## Zn3GaAl4 (R-3m, no. 166)
DFT-r2SCAN results
D_calc: 4.99 g/cm³
signed distance to the hull of all other phases (positive above): 44 meV/atom
E_coh: 2.66 eV per atom
electronic DOS g(EF): 0.36 per eV per atom

## Zr3NbNi2N (Fd-3m, no. 227)
DFT-r2SCAN results
bulk modulus B: 179 GPa

## Al2O3 (C2/m), temperature: 300
Boltzmann equation in PET-MAD, on a structure that the potential relaxed and DFT didn't results
mean lattice thermal conductivity κL at 300 K (BTE, machine learning potential): 36.22 W/m·K
κL along the highest-κL direction (BTE, MLIP, 300 K): 45.61 W/m·K
lattice thermal conductivity along the least conductive direction at 300 K (BTE, machine-learned potential): 25.69 W/m·K
κL,max/κL,min at 300 K (MLIP, BTE): 1.78
mean lattice contribution to the thermal conductivity at 300 K with all elements monoisotopic (Boltzmann equation, machine-learnt potential): 36.29 W/m·K
phonon ⟨Γ/ω⟩ at 300 K (MLIP, BTE): 0.73 %
measured: Al2O3 (phase not stated): thermal conductivity = 0.4 W/(cm K), or 40 W/(m K) (ceramic, 99.5% Al2O3)

## LiNi3B2 (P6_222, no. 180)
DFT-r2SCAN results
cell volume per atom: 9.5 Å^3/atom